Task: estimate the HSE06+SOC result for the AlAs1−xPx (x = 0.0625)/AlxGa1−xAs (x = 0.6875) interface, strained to GaAs (001).
Answer: conduction band offset (Al0.6875Ga0.3125As relative to AlAs0.9375P0.0625) 0.187 eV, valence band offset (AlAs0.9375P0.0625 relative to Al0.6875Ga0.3125As) -0.220 eV, calculated Eg(AlAs0.9375P0.0625) 1.987 eV and calculated Eg(Al0.6875Ga0.3125As) 1.954 eV

Q: What does HSE06+SOC give for the Si1−xGex (x = 0.1875)/Ge interface, strained to Si0.8125Ge0.1875 (001)?
A: The conduction band offset (Ge relative to Si0.8125Ge0.1875) is 0.365 eV, the valence band offset (Si0.8125Ge0.1875 relative to Ge) is -0.852 eV, the calculated Eg(Si0.8125Ge0.1875) is 1.040 eV and the calculated Eg(Ge) is 0.553 eV.

Q: What does HSE06+SOC give for InAs0.875Sb0.125/Al0.125Ga0.875Sb on InAs(110)?
A: The conduction band offset (Al0.125Ga0.875Sb relative to InAs0.875Sb0.125) is 0.991 eV, the valence band offset (InAs0.875Sb0.125 relative to Al0.125Ga0.875Sb) is -0.402 eV, the calculated Eg(InAs0.875Sb0.125) is 0.151 eV and the calculated Eg(Al0.125Ga0.875Sb) is 0.741 eV.

Q: What does HSE06+SOC give for the Hg0.3125Zn0.5625Mg0.125S/Hg0.0625Zn0.9375S0.5625Te0.4375 interface, strained to ZnSe (001)?
A: The conduction band offset (Hg0.0625Zn0.9375S0.5625Te0.4375 relative to Hg0.3125Zn0.5625Mg0.125S) is 0.695 eV, the valence band offset (Hg0.3125Zn0.5625Mg0.125S relative to Hg0.0625Zn0.9375S0.5625Te0.4375) is -0.931 eV, the calculated Eg(Hg0.3125Zn0.5625Mg0.125S) is 2.093 eV and the calculated Eg(Hg0.0625Zn0.9375S0.5625Te0.4375) is 1.857 eV.

Q: What does HSE06+SOC give for the GaAs/AlAs interface, strained to AlP0.6875Sb0.3125 (001)?
A: The conduction band offset (AlAs relative to GaAs) is 0.135 eV, the valence band offset (GaAs relative to AlAs) is 0.603 eV, the calculated Eg(GaAs) is 1.227 eV and the calculated Eg(AlAs) is 1.966 eV.
Experimentally, the interface of GaAs with AlAs has a conduction band offset of 0.29 eV (AlAs's edge is the higher, 300 K) and a valence band offset of 0.5 eV (in size).

Task: estimate the a dielectric-dependent hybrid+SOC result for the BaZrO3/SrZrxHf1−xO3 (x = 0.75) interface, strained to BaZrO3 (001) (remark: this method failed a lab check: barrier for electrons).
Answer: conduction band offset (SrZr0.75Hf0.25O3 relative to BaZrO3) 0.488 eV

Q: What does HSE06+SOC give for In0.375Al0.625As/AlAs0.8125Sb0.1875 on InP(110)?
A: The conduction band offset (AlAs0.8125Sb0.1875 relative to In0.375Al0.625As) is 0.144 eV, the valence band offset (In0.375Al0.625As relative to AlAs0.8125Sb0.1875) is -0.100 eV, the calculated Eg(In0.375Al0.625As) is 1.559 eV and the calculated Eg(AlAs0.8125Sb0.1875) is 1.603 eV.

Task: estimate the HSE06+SOC result for the InxAl1−xAs (x = 0.0625)/AlxGa1−xAs (x = 0.625) interface, strained to GaAs (001).
Answer: conduction band offset (Al0.625Ga0.375As relative to In0.0625Al0.9375As) 0.186 eV, valence band offset (In0.0625Al0.9375As relative to Al0.625Ga0.375As) -0.154 eV, calculated Eg(In0.0625Al0.9375As) 1.923 eV and calculated Eg(Al0.625Ga0.375As) 1.955 eV